DFT results

Crystal & Symmetry & Case & Functional & Remark & Result & expt. \\
\hline
orthorhombic WMoGe2Si2 & Amm2 & - & r2SCAN & - & near-Fermi-level density of states (DOS, window half-width ≈ 0.4 eV) 0.145 states/eV per atom & - \\
tetragonal GaSb (gallium antimonide) & I-4m2 & - & PBEsol & - & E_form -0.01 eV atom⁻¹ & GaSb (zincblende, F-43m): formation enthalpy = -44 kJ/mol (298 K) \\
cubic Cs4BrCl3 & Im-3m & - & PBEsol & - & static relative permittivity 8.8 & - \\
hexagonal Th-Fe-Pb compound ThFePb & P-62m & - & r2SCAN & - & magnetization M 0.46 μB per atom & - \\
trigonal Cu2ZrP2 (copper zirconium phosphide) & P-3m1 & (0001) facet, film thickness 18.2 Å & vdW-DF-C09 & doubtful: it includes the strain energy of another functional's geometry & surface energy per unit area 1.18 J/m2 & - \\
Sc2Hf2CuAg3 & I4mm & - & revPBE & - & near-Fermi-level density of states (DOS, window half-width ≈ 0.4 eV) 1.048 states/eV per atom & - \\
monoclinic Sn3Te2 (tin telluride) & P21/m & (010) facet, film thickness 8.1 Å & PBEsol & doubtful & near-Fermi-level density of states (DOS, window half-width ≈ 0.2 eV) 0.316 states/eV per atom & - \\
Y5Ru2 & C2/c & (001) surface, 10.7 Å film & PBEsol & - & avg. NN distance rNN 2.697 Å; extent of the slab's atomic coordinates along the surface normal 9.415 Å; closest atom–atom distance 2.526 Å & - \\
Sc2Pt3Si2 & Pbam & (010) surface, 13.0 Å film & r2SCAN+rVV10 & - & work function Φ 3.73 eV & - \\
tetragonal PtPdSi (platinum palladium silicide) & I-4m2 & (100) facet, film thickness 10.1 Å & PET-OMAD-S (machine-learned potential) & doubtful & surface energy per unit area 1.54 J/m2 & - \\
β-Si3N4 & P63/m & neutral N_{i} defect, in the silicon-rich limit, using a cell of 28 atoms & PET-OMat-S (machine-learned potential) & - & defect formation enthalpy ΔHf 6.98 eV & - \\
cubic CsRbPtCl6 (cesium rubidium platinum chloride) & F-43m & (110) facet, film thickness 11.0 Å & HSE06@PBE & - & calculated direct band gap 3.321 eV & - \\
Cd3HgS3Se & P3m1 & In substituting for Cd (site 3 of 3), 16.7% In & PBEsol & - & cell length a 4.204 Å; lattice constant c 13.78 Å; average distance from the dopant site to its 4 nearest neighbors 2.663 Å; volume change per atom 2.129 % & - \\
trigonal ZnCd5S6 (zinc cadmium sulfide) & P31m & - & SevenNet-0 (machine-learned potential) & - & energy of mixing ΔE_mix (reference states: CdS and ZnS, both in space group P63mc) 4.614 meV per atom & - \\
tetragonal Co2HfSi2 (cobalt hafnium silicide) & I4/mmm & (100) facet, film thickness 3.7 Å & PBEsol & - & work function Φ 4.76 eV & - \\
V2HfTa2C5 & Immm & - & PET-OMAD-S (machine-learned potential) & without LO-TO splitting & top zone-centre optical mode 697 cm-1 & - \\
hcp Zn (0001) surface & P63/mmc & film thickness 7.4 Å & WC & doubtful: it includes the strain energy of another functional's geometry & surface energy per unit area 0.52 J/m2 & surface energy = 0.4 J/m² (single crystal, (0001) face, 298 K, approximate value, cleavage) \\
triclinic SiGe3N4O2 & P1 & - & MACE-MPA-0 (machine-learned potential) & - & average volume per atom 13.7 Å^3/atom & - \\
orthorhombic BaBiO2Cl & Cmcm & - & LDA & - & E_form -2.29 eV atom⁻¹ & - \\
TiN (titanium nitride) & - & (110) facet, film thickness 8.9 Å & PW91 & - & near-Fermi-level density of states (DOS, window half-width ≈ 0.2 eV) 0.395 states/eV per atom & - \\
As4SeS5 & - & two-dimensional (2D) nanosheet & HSEsol & - & ionisation energy 6.56 eV & - \\
MgCd4STe4 & Cm & - & LDA & doubtful: it includes the strain energy of another functional's geometry & E_form -0.46 eV atom⁻¹ & - \\
monoclinic SnGe2Si3N8 & Pm & In_{Si} defect (site 3 of 3), In doping level: 11.1% & B3LYP & - & calculated maximum gap around the Fermi energy 2.720 eV; largest local spin magnetic moment μ_spin 0.385 μB & - \\
monoclinic LiYAgP2 (lithium yttrium silver phosphide) & P2/m & - & PBEsol & - & cell length a 3.849 Å; cell length b 3.911 Å; lattice constant c 5.532 Å & - \\